Calculated properties

crystal	space group	case	functional	remark	result
ordered Sn0.125Si0.875C	R3m	uniaxially strained by -1.5% along [0001], zero transverse strain	GGA-PBE	-	mean distance to the nearest neighbour 1.883 Å; shortest distance from Si to its first shell of neighbours 1.830 Å; longest distance from Si to its first shell of neighbours 1.922 Å
Mo1 O6 Te1	P4mm	constrained to the WMoO6 lattice	GGA-PBE	doubtful	mean distance to the nearest neighbour 1.858 Å; mean distance from the Te site to its 5 nearest neighbours 1.920 Å